First-principles data

clean AlN(10-10), C atom (bonded to H, N and C; one of 2 alike) of intact adsorbed pyridine, adsorbed at an areal density of 1.08/nm²
functional: r2SCAN ΔSCF on r2SCAN+rVV10 geometries
remark: not checked against measurements
initial-state part of the C 1s shift (relative to C bonded to H, N and C in gaseous pyridine): 1.44 eV

wurtzite Al0.67Sc0.33N carrying Si on the cation sublattice at 4.17% site occupancy and C on the anion sublattice at 4.17% site occupancy, 0 GPa, Al30Sc16Si2C2N46 quasirandom supercell, single configuration
functional: DFT (PBEsol)
remark: not checked against measurements
a lattice parameter: 3.271 Å
c-axis lattice constant: 4.958 Å

Zn solute at the Σ13 (31-40)/[0001] symmetrical tilt grain boundary of hcp Ru, one segregated atom for every 0.83 nm² of boundary
functional: r2SCAN meta-GGA
remark: only its sign was checked against measurements; the host has moments that may be an artifact
Rice-Wang strengthening energy per solute atom (positive = strengthening, negative = embrittling), solute in its most stable site on either fracture surface: -1.18 eV
change in work of separation per area, solute in the most favourable surface site on either side of the fracture: -0.23 J/m^2

Nb3Bi in Pm-3n, r2SCAN structure
functional: r2SCAN + SOC + Boltzmann transport with a constant relaxation time
remark: the same calculation in r2SCAN missed its lab check on Hall coefficients for a constant mean free path; the mean Hall coefficient's sign depends on the scattering that is assumed
ordinary low-field Hall coefficient RH at 295 K (negative for electrons): -0.049 ×10⁻¹⁰ m³/C